Calculated properties

In2GeTe (I-42d), -1.6% biaxial strain in the (001) plane by DFT (PBEsol) => energy relative to the unstrained cell 3.008 meV/atom, mean in-plane stress, positive in tension -0.951 GPa
kesterite-type CZTSe, [110], [001] shear strain component = +4.5% by vdW-DF2 => energy relative to the unstrained cell 4.572 meV/atom, shear stress 1.219 GPa